Simulation summary

Task: estimate the HSE06 result for a (101) slab of tetragonal BaSr3Ti4O12 in P4/mmm (O (out of TiO2) termination above Sr (out of SrO), O (out of TiO2), Sr (out of SrO), TiO2 and SrO, from the bulk band edges).
Answer: VBM depth below vacuum 5.1 eV

Q: What does r2SCAN with HSE06 band edges give for an interstitial lithium atom (Li_{i}) in tetragonal Sr3O(CO4) in I4/mcm (remark: further charges may be stable)?
A: The number of unpaired spins in charge state +1 is 0.00 and the number of unpaired spins in charge state 0 is 1.